Simulation summary

r2SCAN meta-GGA gives the crystalline NbTiC2–a-HfSiO4 interface (remark: a learned potential made the glass; this method failed its lab check) an eWF of 4.224 eV.

r2SCAN meta-GGA predicts that the crystalline Ta–a-ZrO2 interface, with 7 O/nm² at the interface (remark: a learned potential made the glass; this method failed its lab check) has an eWF of 3.781 eV.

r2SCAN meta-GGA gives the crystalline VZrN2–a-HfO2 interface, with 2 O/nm² at the interface (remark: a learned potential made the glass; this method failed its lab check) an eWF of 4.070 eV.

r2SCAN meta-GGA gives the Bi3Ir–a-HfO2 interface (remark: a learned potential made the glass; this method failed a lab check: effective work function on HfO₂) an eWF of 4.348 eV.

r2SCAN meta-GGA gives crystalline NbWC2 on amorphous ZrO2 with 2 O/nm² between them (remark: a learned potential made the glass; this method failed its lab check) an eWF of 4.845 eV.

r2SCAN meta-GGA gives crystalline Zr3TiC4 on amorphous ZrO2 (remark: a learned potential made the glass; this method failed its lab check) an eWF of 4.325 eV.

r2SCAN meta-GGA gives crystalline W3Y on amorphous ZrO2 with 4.5 O/nm² between them (remark: a learned potential made the glass; this method failed its lab check) an eWF of 3.505 eV.

r2SCAN meta-GGA predicts that crystalline Hf3Nb on amorphous HfO2 (remark: a learned potential made the glass; this method failed its lab check) has an eWF of 3.668 eV.

r2SCAN meta-GGA predicts that Be3Co on amorphous Al2O3 (remark: a learned potential made the glass; this method failed a lab check: effective work function on HfO₂) has an eWF of 3.726 eV.

r2SCAN meta-GGA gives the Cd3Bi–a-ZrO2 interface (remark: a learned potential made the glass; this method failed a lab check: effective work function on HfO₂) an eWF of 4.029 eV.

r2SCAN meta-GGA gives the crystalline MoN–a-HfSiO4 interface, with 2 O/nm² at the interface (remark: a learned potential made the glass; this method failed its lab check) an eWF of 4.818 eV.

r2SCAN meta-GGA gives the Pd3Mn–a-Al2O3 interface (remark: a learned potential made the glass; this method failed a lab check: effective work function on HfO₂) an eWF of 4.862 eV.

r2SCAN meta-GGA gives the Lu3Ni–a-SiO2 interface (remark: a learned potential made the glass) an eWF of 3.212 eV and a workfunction of the detached gate metal of 2.980 eV.

r2SCAN meta-GGA predicts that the AgIr–a-HfO2 interface (remark: a learned potential made the glass; this method failed a lab check: effective work function on HfO₂) has an eWF of 4.091 eV.

r2SCAN meta-GGA predicts that the IrRu–a-HfO2 interface (remark: a learned potential made the glass; this method failed a lab check: effective work function on HfO₂) has an eWF of 4.470 eV.

r2SCAN meta-GGA predicts that the FeRu–a-SiO2 interface (remark: a learned potential made the glass) has an eWF of 4.406 eV, a workfunction of the detached gate metal of 4.573 eV and an unrelaxed work of separation of 0.819 J m-2.